r2SCAN with HSE06's shift predicts that non-crystalline Al0.6Si0.23Ta0.17O1.78 (remark: a learned potential made the glass) has a computed optical band gap (Tauc) of 5.139 eV and an index of refraction (n) for 633 nm light of 1.723.

r2SCAN with HSE06's shift predicts that non-crystalline hafnium aluminum oxynitride (Al/(Hf+Al) = 0.43, N/(N+O) = 0.11) (remark: a learned potential made the glass) has a computed optical band gap (Tauc) of 4.562 eV and an index of refraction (n) for 633 nm light of 2.003.

r2SCAN with HSE06's shift gives amorphous Si91Mg9 oxide (remark: a learned potential made the glass) a computed optical band gap (Tauc) of 7.398 eV and an index of refraction (n) for 633 nm light of 1.492.

r2SCAN with HSE06's shift gives non-crystalline Ta0.65Zr0.27Si0.08O2.33 (remark: a learned potential made the glass) a computed optical band gap (Tauc) of 4.715 eV and an index of refraction (n) for 633 nm light of 2.088.

r2SCAN with HSE06's shift gives non-crystalline Ti0.72Al0.17Bi0.06Nb0.05O1.91 (remark: a learned potential made the glass) a computed optical band gap (Tauc) of 3.939 eV and an index of refraction (n) for 633 nm light of 2.326.

r2SCAN with HSE06's shift predicts that non-crystalline magnesium silicon oxynitride (Si/(Mg+Si) = 0.5, N/(N+O) = 0.2) (remark: a learned potential made the glass) has a computed optical band gap (Tauc) of 5.177 eV and an index of refraction (n) for 633 nm light of 1.690.

r2SCAN with HSE06's shift predicts that non-crystalline Hf0.76Ti0.13La0.11O1.94 (remark: a learned potential made the glass) has a computed optical band gap (Tauc) of 4.374 eV and an index of refraction (n) for 633 nm light of 2.128.

r2SCAN with HSE06's shift predicts that amorphous Al79Si21 oxynitride with 16% N (remark: a learned potential made the glass) has a computed optical band gap (Tauc) of 5.262 eV and an index of refraction (n) for 633 nm light of 1.727.